Crystal	Space group	System	Theory	Largest spin moment on one atom [μB]	measured
CrF$_{3}$	R$\bar{3}$c	-	BLYP	2.734	ordered moment = 3 μB (rhombohedral VF3 type, for Cr, neutron diffraction)
AgCrP$_{2}$Se$_{6}$	C2	freestanding sheet, 2 layers	rev-vdW-DF2	2.853	-